With vdW-DF2, we obtain for Sc4InSeS2 (P2/m) a density of states within about 0.2 eV of the Fermi level of 0.573 states/eV per atom. Calculations on Sc2TaC2 (C2/c) (-3% biaxial strain in the (001) plane) with r2SCAN yield a longest distance from C to its first shell of neighbours of 2.329 Å and a strain normal to the (001) plane of 1.290 %.